| Formula | Space group | Case | Theory | Remark | Result | lab value |
|---|---|---|---|---|---|---|
| Cu3Au-type Ir3Ta | - | - | DFT (PBEsol) | - | density of states within about 0.2 eV of the Fermi level 0.378 states/eV per atom; mean Fermi velocity 5.854 10⁵ m/s | - |
| AlIn3N4 | Pm | - | HSE06@PBE | - | theoretical band gap 1.34 eV | - |
| AgCuO4V2 | Cm | - | PBE+U | - | volume 12.5 Å³ per atom | - |
| BiCa4Zn | P4mm | - | PET-MAD-S 1.6 (machine-learned potential) | - | volume 32.1 Å³ per atom | - |
| C8NbSi7 | P3m1 | - | AM05 | - | density of states within about 0.4 eV of the Fermi level 0.128 states/eV per atom | - |
| Cs2MnSnTe4 | Fddd | +1.2% [010] uniaxial strain | MACE-MPA-0 (machine-learned potential) | - | energy relative to the unstrained cell 0.164 meV/atom; uniaxial stress, positive in tension 0.098 GPa | - |
| HfZrSe3Te | - | sheet, -0.5% biaxial strain in its plane | PET-OMAD-S (machine-learned potential) | - | energy relative to the unstrained cell 0.390 meV/atom; mean in-plane stress, positive in tension -0.312 N/m | - |
| HgP4 | P41212 | - | DFT (r2SCAN) | - | density 5.135 g/cm³; mean distance to the nearest neighbour 2.278 Å; lattice constant a 5.249 Å; lattice constant c 15.23 Å; mean distance from the Hg site to its 6 nearest neighbours 2.810 Å | - |
| MoSTe | - | free-standing 2D crystal | DFT (PBEsol) | doubtful | ionization potential 4.53 eV | - |
| MnFe3B4 | Pm | +1% biaxial strain in the (001) plane | DFT-LDA | - | density of states within about 0.2 eV of the Fermi level 0.653 states/eV per atom; spin polarisation near the Fermi level -69.57 %; largest spin moment on one atom 1.550 μB | - |
| tungsten trioxide (WO3) | P-421m | - | DFT (r2SCAN) | doubtful: it includes the strain energy of another functional's geometry | energy of formation -2.30 eV per atom | WO3 (P21/c): formation enthalpy -201.45 kcal/mol (298 K, yellow form) |
| Al2FeLaO6 | P4/mmm | - | DFT (PBEsol) | - | largest spin moment on one atom 3.866 μB | - |